Calculated properties

With PBEsol on r²SCAN+rVV10 geometries, we obtain for rutile-structured TiO2 ((101) film strained 25% of the way to the lattice of RhO2, space group P21/c, the ideal rutile cell's axes) (remark: not checked against measurements) an average titanium Born charge along a of 6.35 e, an average Ti Born charge Z* parallel to b of 6.28 e, a mean Z*cc(Ti) of 7.64 e, an average oxygen Born charge along a of -3.17 e, an average O Born charge Z* parallel to b of -3.14 e and a mean Z*cc(O) of -3.82 e. With PBEsol on r²SCAN+rVV10 geometries, we obtain for rutile-structured TiO2 ((111) epi film at 50% of full lattice-matching strain to WO2, sp. gr. C2/c, ideal rutile coordinates with a ≤ b) (remark: not checked against measurements) an average titanium Born charge along a of 5.76 e, an average Ti Born charge Z* parallel to b of 5.76 e, a mean Z*cc(Ti) of 7.46 e, an average oxygen Born charge along a of -2.88 e, an average O Born charge Z* parallel to b of -2.88 e and a mean Z*cc(O) of -3.73 e. Calculations on a rutile cell of 12 TiO2 formula units in which 2 Mg and 4 Ta occupy Ti sites (lowest arrangement found, stress-free, space group Cmmm, the ideal rutile cell's axes a ≤ b) with PBEsol on r²SCAN+rVV10 geometries (remark: not checked against measurements) yield an average titanium Born charge along a of 5.66 e, an average Ti Born charge Z* parallel to b of 5.66 e, a mean Z*cc(Ti) of 7.32 e, an average magnesium Born charge along a of 2.25 e, an average Mg Born charge Z* parallel to b of 2.25 e and a mean Z*cc(Mg) of 2.59 e. With PBEsol on r²SCAN+rVV10 geometries, we obtain for rutile-structured TiO2 ((001) epi film at 25% of full lattice-matching strain to RuO2, sp. gr. P42/mnm, ideal rutile coordinates with a ≤ b) (remark: not checked against measurements) an average titanium Born charge along a of 6.36 e, an average Ti Born charge Z* parallel to b of 6.36 e, a mean Z*cc(Ti) of 7.61 e, an average oxygen Born charge along a of -3.18 e, an average O Born charge Z* parallel to b of -3.18 e and a mean Z*cc(O) of -3.81 e.